DFT results

| Formula | Symmetry | System | Functional | Remark | Result |
|---|---|---|---|---|---|
| bare Co(0001) | - | C atom (bonded to 3 H and N; one of 2 alike) of intact adsorbed 1,3-dimethylimidazol-2-ylidene, coverage 1.19 per nm² | r2SCAN on r2SCAN+rVV10 geometries | the hole is probably overscreened in this small cell | Bader charge of C (with the core hole, counting its charge) -0.77 e; adsorbate's gain of Bader electrons with the core hole (which overstates the charge transfer) 0.51 |
| Ge4SeS3 | P-1 | interstitial Na, an ordered alloy | DFT-HSE06 | the guest may have taken a host atom's site; this charge state isn't settled | distance from the Na atom to its nearest neighbour, S (charge -1) 2.72 Å |